Relaxed structures from a DFT study of the reaction Al(CH3)2Cl* → Al(CH3)Cl* + CH3* on Al/Co-terminated CoAl(110) precovered with 3.3 CH2CHCH2 per nm²

They can include metastable forms and reference structures, such as a clean host or a free molecule. Learned potentials proposed many of the starting structures, and made any amorphous part.

A slab (Al32C9Co32H15), relaxed in rev-vdW-DF2 with the first 32 atoms held:
88
Lattice="9.8332 0 0 -3.2777 9.2708 0 0 0 25" pbc="T T F"
Al 0 0 6
Co 2.458 0 6
Al 4.917 0 6
Co 7.375 0 6
Co -0.819 2.318 6
Al 1.639 2.318 6
Co 4.097 2.318 6
Al 6.555 2.318 6
Al -1.639 4.635 6
Co 0.819 4.635 6
Al 3.278 4.635 6
Co 5.736 4.635 6
Co -2.458 6.953 6
Al 0 6.953 6
Co 2.458 6.953 6
Al 4.917 6.953 6
Co 0.819 1.159 8.007
Al 3.278 1.159 8.007
Co 5.736 1.159 8.007
Al 8.194 1.159 8.007
Al 0 3.477 8.007
Co 2.458 3.477 8.007
Al 4.917 3.477 8.007
Co 7.375 3.477 8.007
Co -0.819 5.794 8.007
Al 1.639 5.794 8.007
Co 4.097 5.794 8.007
Al 6.555 5.794 8.007
Al -1.639 8.112 8.007
Co 0.819 8.112 8.007
Al 3.278 8.112 8.007
Co 5.736 8.112 8.007
Al 4.912 0 10.03
Co 7.37 0.003 9.996
Al 9.825 0.002 10.03
Co -0.801 2.31 9.995
Co 4.09 2.322 9.993
Al 6.56 2.327 10.015
Al -1.64 4.64 9.99
Co 0.834 4.627 10.001
Al 3.27 4.629 10.035
Co 5.727 4.649 9.975
Co 2.457 6.945 10.003
Al 4.914 6.949 10.048
Al -0.004 6.957 10.033
Co 7.348 6.979 10.02
Co -0.81 9.264 10.005
Al 1.624 2.322 10.052
Co 7.396 3.538 11.924
Co -0.875 5.759 11.924
Co 0.76 1.092 12.031
Al 3.22 1.208 11.98
Co 5.7 1.168 12.04
Al 8.116 1.221 12.02
Al 4.982 3.472 11.981
Al 1.552 5.826 12.026
Al -1.599 8.086 12.033
Al 3.303 8.097 11.979
Al -0.019 3.475 12.09
Co 2.463 3.504 12.125
Co 4.054 5.739 12.053
Al 6.531 5.803 12.093
Co 0.858 8.16 12.112
Co 5.687 8.164 12.089
C -2.333 9.218 13.841
C 4.319 0.16 13.909
C 5.503 1.019 14.033
C 2.748 4.684 13.98
C 4.073 5.305 14.027
C 6.43 8.21 13.999
C 5.079 8.66 13.982
H 0.625 0.971 14.133
C 2.535 3.271 14.136
C 1.059 8.003 14.116
H 8.213 0.453 14.237
H 3.375 0.665 14.177
H 1.902 5.33 14.27
H 4.85 4.63 14.425
H -1.422 8.963 14.402
H 5.302 1.993 14.498
H 6.682 7.264 14.493
H 1.989 7.599 14.539
H 4.326 8.038 14.476
H 6.329 0.542 14.567
H 3.38 2.716 14.56
H 1.576 2.961 14.562
H 4.107 6.253 14.581
H 0.176 7.54 14.569
